## HfO2:Tm (Pca2₁, 6.25% cation-site substitution, 1.56% of O sites vacant for charge balance), zero external stress, random alloy modelled by one Hf30Tm2O63 SQS
r2SCAN+rVV10 results
mean Born charge of thulium: 3.89 e
mean Born charge of hafnium: 5.17 e
mean Born charge of oxygen: -2.59 e